transition-state theory on optB88-vdW//r²SCAN+rVV10 gives the reaction Ge-H* + PH3 → Ge-PH2* + H2 on 2×1-reconstructed Ge(100) with both atoms of each dimer terminated by one H apiece (supercell area 1.28 nm², p_gas = 10 Pa) (remark: r2SCAN+rVV10 missed its lab check on sticking probabilities; with estimated vibrations) a log10 of the rate constant of the reaction from the adsorbed state in s⁻¹ (250 °C) of -6.4.
transition-state theory on r²SCAN+rVV10 predicts that tricarbonyl(trimethylenemethane)ruthenium adsorbed on a full inhibitor layer of aniline (bound by aniline + OH* → C6H6N* + H2O; 2.7 per nm²), less one molecule per cell, on OH-terminated amorphous TiO2 (4.1 OH nm⁻²) (surface cell area 1.46 nm²) (remark: not checked against measurements; one patch of a glass that a learned potential made; with estimated vibrations) has a Arrhenius activation energy of molecular desorption (250 °C) of 0.66 eV, a log10 of the prefactor of molecular desorption in s⁻¹ (250 °C) of 17.6, a log10 of the rate constant of molecular desorption in s⁻¹ (150 °C) of 9.7, a log10 of the rate constant of molecular desorption in s⁻¹ (250 °C) of 11.2 and a log10 of the rate constant of molecular desorption in s⁻¹ (350 °C) of 12.2.